Computed values

* Re(0001)/Ta-terminated tungsten carbide-type TaN(0001) interface: r2SCAN+rVV10 work of separation 6.16 J/m^2, W_adh (upper limit 2 × metal surface energy) 6.16 J/m^2, θc 22.9 °, interface distance d_int 2.35 Å